First-principles data

Compound  Space group  Theory  Volumetric mass density [g cm⁻³]  Cohesive energy (E_coh) [eV/atom]  DOS(EF) [per eV per atom]
orthorhombic Zr6ON2  Pnnm, No. 58  r2SCAN  6.81  6.75  0.319